Simulation summary

## YScO3 (Pnma), holes
r²SCAN with spin–orbit coupling results
(S²σ/τ)_max at T = 300 K subject to abs(S) ≥ 100 μV/K: 7.6 ×10¹⁰ W/(m K² s)

## Cu2GaAlS4 (I-42m), electrons
HSE06 with spin–orbit coupling results
(S²σ/τ)_max at T = 300 K: 3.7 ×10¹⁰ W/(m K² s)
(S²σ/τ)_max at T = 600 K: 14 ×10¹⁰ W/(m K² s)
(S²σ/τ)_max at T = 900 K: 29 ×10¹⁰ W/(m K² s)

## Ca<sub>5</sub>MgSe<sub>6</sub> (C2/m, monoclinic), p-type carriers
HSE06 with spin–orbit coupling results
(S²σ/τ)_max at T = 300 K: 5.6 ×10¹⁰ W/(m K² s)
(S²σ/τ)_max at T = 600 K: 15 ×10¹⁰ W/(m K² s)
(S²σ/τ)_max at T = 900 K: 27 ×10¹⁰ W/(m K² s)

## LiTbGe (P-62m, hexagonal), conduction electrons
HSE results
(S²σ/τ)_max at T = 300 K: 3.4 ×10¹⁰ W/(m K² s)
(S²σ/τ)_max at T = 600 K: 10 ×10¹⁰ W/(m K² s)
(S²σ/τ)_max at T = 900 K: 15 ×10¹⁰ W/(m K² s)